{"compound": "MgZrSe2", "space_group": "P63/mmc", "method": "r2SCAN meta-GGA", "K_0 [GPa]": 91}
{"compound": "Ce2STeH2", "space_group": "P-3m1", "method": "SevenNet-l3i5 (machine-learned potential)", "K_0 [GPa]": 71}
{"compound": "hexagonal tungsten monocarbide", "method": "DFT-LDA", "K_0 [GPa]": 429, "measured": "bulk modulus = 384 GPa (WC type)"}
{"compound": "Sr2MnO3", "space_group": "C2/c", "method": "PET-OMat-S (machine-learned potential)", "remark": "not the ground state", "K_0 [GPa]": 68}
{"compound": "ordered Mg0.5Cd0.5Se0.5Te0.5", "space_group": "R3m", "method": "GGA-PBEsol", "K_0 [GPa]": 43}
{"compound": "ZnAg2SiTe3S", "space_group": "P1", "method": "GGA-PBEsol", "K_0 [GPa]": 54}
{"compound": "IrSi2", "space_group": "Fm-3m", "method": "BEEF-vdW", "K_0 [GPa]": 177}
{"compound": "Sr2PtO4", "space_group": "Cmmm", "method": "MACE-MPA-0 (machine-learned potential)", "K_0 [GPa]": 83}
{"compound": "Nb8Mo", "space_group": "I4/mmm", "method": "r2SCAN meta-GGA", "K_0 [GPa]": 184}
{"compound": "Co6NiTa2Ti2", "space_group": "P3m1", "method": "MACE-MPA-0 (machine-learned potential)", "K_0 [GPa]": 205}
{"compound": "KGaSnS4", "space_group": "I-4", "method": "SevenNet-l3i5 (machine-learned potential)", "K_0 [GPa]": 18}
{"compound": "AcLaTl2Te3Se", "space_group": "P1", "method": "PET-OMat-S (machine-learned potential)", "K_0 [GPa]": 25}
{"compound": "VNi7", "space_group": "P-6m2", "method": "SevenNet-l3i5 (machine-learned potential)", "K_0 [GPa]": 229}
{"compound": "BaGa4O7", "space_group": "Pmn21", "method": "SevenNet-l3i5 (machine-learned potential)", "K_0 [GPa]": 35}
{"compound": "Ba4IrSe6", "space_group": "R-3c", "method": "MACE-MPA-0 (machine-learned potential)", "K_0 [GPa]": 27}
{"compound": "V3Ga3Al2", "space_group": "Pmmm", "method": "PET-OMAD-S (machine-learned potential)", "K_0 [GPa]": 135}